Task: estimate the DFT-PBEsol result for orthorhombic FeNi$_2$ (Cmcm).
Answer: D(E) averaged from about 0.4 eV below to about 0.4 eV above E$_F$ 0.932 states/eV per atom, spin polarization near the Fermi level -56.57 % and maximum atom-resolved spin moment 2.752 μ_B

Task: estimate the PBE+D3(BJ) result for trigonal Bi$_4$Nb$_2$Te$_5$Se (P3m1).
Answer: D(E) averaged from about 0.4 eV below to about 0.4 eV above E$_F$ 0.607 states/eV per atom

Q: What does rev-vdW-DF2 give for trigonal CoAgNi (P3m1) (-2.25% strain along [0001], no Poisson relaxation) (remark: doubtful)?
A: The D(E) averaged from about 0.4 eV below to about 0.4 eV above E$_F$ is 1.135 states/eV per atom, the maximum atom-resolved spin moment is 1.696 μ_B, the strain energy is 5.617 meV per atom and the uniaxial normal stress (compression negative) is -6.292 GPa.

Task: estimate the DFT-PBEsol result for orthorhombic ZrTi$_7$Si$_8$ (Pmmm) (under uniaxial strain of +1% in the [100] direction).
Answer: D(E) averaged from about 0.4 eV below to about 0.4 eV above E$_F$ 0.575 states/eV per atom and uniaxial normal stress (compression negative) 1.207 GPa

Q: What does DFT-PBE give for rhombohedral Pd$_3$Ni$_4$ (R$\bar{3}$m) (magnetic moments reversed on every other (11$\bar{2}$0) plane) (remark: doubtful)?
A: The D(E) averaged from about 0.4 eV below to about 0.4 eV above E$_F$ is 1.873 states/eV per atom.

Task: estimate the DFT-PBE result for rhombohedral MgMn$_4$O$_8$ (R$\bar{3}$m) (ferromagnetic configuration).
Answer: D(E) averaged from about 0.4 eV below to about 0.4 eV above E$_F$ 0.367 states/eV per atom, spin polarization near the Fermi level -96.16 % and maximum atom-resolved spin moment 2.433 μ_B

Q: What does PW91 give for trigonal Ti$_3$Mo$_3$C$_4$Si$_2$ (P3m1) (+0.8% (0001) biaxial strain)?
A: The D(E) averaged from about 0.4 eV below to about 0.4 eV above E$_F$ is 0.495 states/eV per atom.

Task: estimate the DFT-PBEsol result for monoclinic MgCo$_3$O$_4$ (P2/m) (under uniaxial strain of -2.4% in the [010] direction).
Answer: D(E) averaged from about 0.4 eV below to about 0.4 eV above E$_F$ 0.689 states/eV per atom, maximum atom-resolved spin moment 2.344 μ_B, strain energy 3.278 meV per atom and uniaxial normal stress (compression negative) -5.202 GPa

Task: estimate the DFT (LDA) result for monoclinic WGeSi (Cm) (under uniaxial strain of +1.6% in the [001] direction).
Answer: D(E) averaged from about 0.4 eV below to about 0.4 eV above E$_F$ 0.212 states/eV per atom

Task: estimate the LAK result for orthorhombic Hf$_2$S$_3$Se (Imm2) (constrained to the Mo$_2$S$_3$Se lattice).
Answer: D(E) averaged from about 0.4 eV below to about 0.4 eV above E$_F$ 0.220 states/eV per atom

When CrSb2 (marcasite/loellingite type, Pnnm) is measured, the ordered moment is 1.94 μB (for Cr, 4 K, neutron diffraction).
Q: What does MS2 give for CuAl2-type CrSb2 (I4/mcm) (spins alternating (001) planes)?
A: The D(E) averaged from about 0.4 eV below to about 0.4 eV above E$_F$ is 0.734 states/eV per atom and the maximum atom-resolved spin moment is 3.387 μ_B.

Q: What does DFT-r2SCAN give for orthorhombic MoGe$_2$ (Pnma) (under uniaxial strain of +1% in the [001] direction)?
A: The D(E) averaged from about 0.4 eV below to about 0.4 eV above E$_F$ is 0.127 states/eV per atom, the strain energy is 1.499 meV per atom and the uniaxial normal stress (compression negative) is 3.198 GPa.

Q: What does DFT-PBE give for orthorhombic W$_2$CrS$_6$O$_3$ (Cmmm) (constrained to the W$_2$MoS$_6$O$_3$ lattice) (remark: doubtful)?
A: The D(E) averaged from about 0.4 eV below to about 0.4 eV above E$_F$ is 0.715 states/eV per atom.

Q: What does PBE+D3(BJ) give for orthorhombic Ag$_3$CuIn$_8$ (C222) (remark: doubtful)?
A: The D(E) averaged from about 0.4 eV below to about 0.4 eV above E$_F$ is 0.312 states/eV per atom.

Task: estimate the LAK result for orthorhombic TiPtSi$_2$ (Pmmm).
Answer: D(E) averaged from about 0.4 eV below to about 0.4 eV above E$_F$ 0.509 states/eV per atom

Task: estimate the DFT (LDA) result for Si7C6Ge (Imm2).
Answer: D(E) averaged from about 0.4 eV below to about 0.4 eV above E$_F$ 0.071 states/eV per atom

Q: What does DFT-r2SCAN give for Sn2SiGe3 (Cm) (+0.5% uniaxial strain along [010])?
A: The D(E) averaged from about 0.4 eV below to about 0.4 eV above E$_F$ is 0.079 states/eV per atom, the strain energy is 0.177 meV per atom and the uniaxial normal stress (compression negative) is 0.527 GPa.

Task: estimate the DFT-PBE result for hexagonal LiCo$_6$P$_4$ (P$\bar{6}$m2) (under biaxial strain of +4.5% in the (10$\bar{1}$0) plane, other dimensions fixed).
Answer: D(E) averaged from about 0.4 eV below to about 0.4 eV above E$_F$ 0.692 states/eV per atom, strain energy 57.76 meV per atom and average in-plane stress (tensile positive) 16.52 GPa

Task: estimate the rSCAN result for Ruddlesden–Popper Sr$_3$V$_2$O$_7$ (I4/mmm) (under uniaxial strain of +2% in the [001] direction).
Answer: D(E) averaged from about 0.4 eV below to about 0.4 eV above E$_F$ 0.308 states/eV per atom

Task: estimate the DFT-PBEsol result for monoclinic NiZnO$_2$ (Cm).
Answer: D(E) averaged from about 0.4 eV below to about 0.4 eV above E$_F$ 0.554 states/eV per atom and maximum atom-resolved spin moment 1.203 μ_B

Task: estimate the r2SCAN+D3(BJ) result for NbMo3Se8 (Pmm2) (-1.5% uniaxial strain along [001]).
Answer: D(E) averaged from about 0.4 eV below to about 0.4 eV above E$_F$ 0.257 states/eV per atom, strain energy 2.507 meV per atom and uniaxial normal stress (compression negative) -2.457 GPa

Q: What does DFT-PBEsol give for trigonal HfZr$_3$Ti$_2$N$_6$ (P$\bar{3}$m1) (under uniaxial strain of +1% in the [11$\bar{2}$0] direction)?
A: The D(E) averaged from about 0.4 eV below to about 0.4 eV above E$_F$ is 0.343 states/eV per atom, the strain energy is 1.244 meV per atom and the uniaxial normal stress (compression negative) is 3.755 GPa.

Task: estimate the DFT-PBEsol result for trigonal WMo$_2$N$_3$ (P$\bar{3}$m1) (under uniaxial strain of -1% in the [0001] direction).
Answer: D(E) averaged from about 0.4 eV below to about 0.4 eV above E$_F$ 0.453 states/eV per atom, strain energy 2.023 meV per atom and uniaxial normal stress (compression negative) -7.050 GPa

Task: estimate the revTPSS result for W2Co2CS (Pmn21) (+3% uniaxial strain along [010]).
Answer: D(E) averaged from about 0.4 eV below to about 0.4 eV above E$_F$ 0.573 states/eV per atom